formula	symmetry	case	functional	remark	result
AlInAu2Te4	I-4, no. 82	-	DFT-PBEsol	-	elastic constant C44 24.29 GPa; Poisson's ratio (Voigt–Reuss–Hill average) 0.352; longitudinal wave velocity of the polycrystalline aggregate 3.312 km/s; shear sound speed (polycrystalline) 1.584 km/s; Debye temperature Θ_D from the average sound velocity 168.8 K
HgBaAsH	P4/nmm, no. 129	-	DFT-PBEsol	-	frequency of the lowest Γ-point optical mode (negative values denote imaginary frequencies) 41.49 cm^-1
InAuRa2O4	P4/mmm, no. 123	+1.5% equibiaxial strain in (110)	DFT (r2SCAN)	without LO-TO splitting	highest phonon wavenumber at q = 0 (without LO–TO splitting) 601 cm^-1
Ga4BAs3Sb2	R3m	-	DFT (r2SCAN)	-	frequency of the lowest Γ-point optical mode (negative values denote imaginary frequencies) 39.49 cm^-1
Sc2CF2 MXene	P-3m1, no. 164	constrained to the In2CF2 lattice	r²SCAN+SOC	-	calculated lowest direct bandgap 1.899 eV
Au2CrO2	P-3m1	+0.5% biaxial strain in the (0001) plane	CHGNet 0.3.0 (machine-learned potential)	-	V/N 13.9 Å3/atom
PdFe4Ta	F-43m, no. 216	-	DFT-PBEsol	-	net magnetization 1.06 μB/atom
Ca2As2O7	P-1	-	DFT (r2SCAN)	-	total (electronic + ionic) dielectric constant 10.1